DFT results

Ti3Mo [Immm] was studied in PBEsol, where its formation energy equals -0.1 eV per atom.

Hf3Zr3GeSi2 [P-62m] (under biaxial strain of +1.5% in the (11-20) plane) was studied in HSE06, where its density of states within about 0.2 eV of the Fermi level equals 0.380 states/eV per atom, its energy relative to the unstrained cell equals 7.042 meV/atom and its mean in-plane stress, positive in tension equals 3.663 GPa.

ZrAuSn [P63mc] was studied in PBEsol, where its volume equals 20 Å³ per atom.

KLaSn2O6 [P4/mmm] (+2.4% uniaxial strain along [100], other dimensions held) was studied in MACE-MPA-0 (machine-learned potential), where its energy relative to the unstrained cell equals 6.118 meV/atom and its uniaxial stress, positive in tension equals 5.663 GPa.

Within r2SCAN, C4F6 [R-3m] (biaxially strained by +3% in the (0001) plane, cell otherwise fixed) is found to have a calculated smallest direct gap of 6.601 eV.

Yb2AgAuIn4 [Amm2] (+3% uniaxial strain along [010]) was studied in r2SCAN, where its energy relative to the unstrained cell equals 4.784 meV/atom and its uniaxial stress, positive in tension equals 2.301 GPa.

Cs2InBiI6 [R3] ([1-100]–[0001] shear strain: +1.5%) was studied in HSE06 (remark: doubtful: the cells may differ in a second way, such as a distortion that only some of them made, so their differences needn't come from the stated change), where its calculated band gap equals 0.8 eV.

Co3Al2 [R-3m] (+1.6% strain applied along the [0001] axis) was studied in PBEsol+DMFT, where its largest lasting moment of a d shell in the paramagnet equals 0.551 μB, its largest instantaneous moment of a d shell equals 1.480 μB and its mass enhancement of the quasiparticles equals 1.947.

Within MS0, Zr3Pd2Si3 [Cmcm] is found to have a calculated band gap of 0.0 eV.

Within r2SCAN, Pt5Cu [Amm2] is found to have a density of 19.32 g/cm³, a mean distance to the nearest neighbour of 2.683 Å, a lattice constant a of 4.619 Å, a lattice constant b of 2.731 Å, a lattice constant c of 14.16 Å and a shortest distance from Pt to another atom of 2.650 Å.

GaAlBAs3 [Cm] was studied in HSE06, where its lattice constant a equals 12.63 Å, its lattice constant b equals 3.766 Å, its lattice constant c equals 5.451 Å, its density equals 4.716 g/cm³, its mean distance to the nearest neighbour equals 2.213 Å and its β of the conventional cell equals 115.5 °.

HfPdAg [I4mm] (-0.5% strain applied along the [110] axis) was studied in PBEsol, where its density of states within about 0.2 eV of the Fermi level equals 0.376 states/eV per atom, its mean Fermi velocity equals 5.243 10⁵ m/s, its energy relative to the unstrained cell equals 0.350 meV/atom and its uniaxial stress, positive in tension equals -1.242 GPa.

Fr4NaAg3S4 [C2/m] (pressurized to 4 GPa) was studied in HSEsol, where its calculated band gap equals 2.7 eV.

CaTiP2O8 [C2/m] was studied in r2SCAN, where its calculated smallest direct gap equals 2.783 eV.

Fe6GaSi [R-3m] was studied in r2SCAN, where its density equals 7.723 g/cm³, its mean distance to the nearest neighbour equals 2.418 Å, its lattice constant a equals 4.055 Å, its lattice constant c equals 19.61 Å and its mean distance from the Ga site to its 14 nearest neighbours equals 2.649 Å.

Within LDA, PbZn7O8 [P3m1] (+3% biaxial strain in the (0001) plane) is found to have a calculated smallest direct gap of 2.021 eV.

Within LDA, Pt5NiSb [P4/mmm] is found to have a density of states within about 0.4 eV of the Fermi level of 1.075 states/eV per atom and a largest spin moment on one atom of 0.604 μB.

In experiments on HfCo2Sn (Fm-3m), the saturation moment per atom is 0.388 μB (at 4.2 or 5 K). Within r2SCAN, HfCo2Sn [P4/mmm] is found to have a net magnetic moment of 0.5 μB per atom.

Within LDA, ordered CdMnSe0.5Te1.5 [P3m1] (fixed Cd2Zn2SeTe3 cell) is found to have a largest spin moment on one atom of 4.214 μB.

Within r2SCAN, GeSi6C6Sn [R3m] is found to have a lattice constant a of 3.219 Å, a lattice constant c of 57.44 Å, a density of 4.174 g/cm³ and a mean distance to the nearest neighbour of 1.925 Å.

TaCoTe2 [P21/c] (at 1.5 GPa) was studied in r2SCAN+D3(BJ), where its density of states within about 0.4 eV of the Fermi level equals 0.662 states/eV per atom.

Within SCAN+rVV10, TeSe3O8 [C2] is found to have a mean electron effective mass of 0.88 electron masses.

fcc Ar [Fm-3m] was studied in rev-vdW-DF2, where its volume equals 37 Å³ per atom.

Ag2CuAu9 [C2/m] (under biaxial strain of +1.5% in the (100) plane) was studied in optB88-vdW, where its density of states within about 0.4 eV of the Fermi level equals 0.267 states/eV per atom.